RbAlTiO4 in P63; r²SCAN+rVV10; density: 3.17 g/cm³; energy above competing phases: 21 meV/atom; cohesive energy: 6.07 eV/atom
lithium magnesium zirconium oxide (Li₂MgZrO₄) in Imm2; DFT-r2SCAN; net moment: 0.0 μB/atom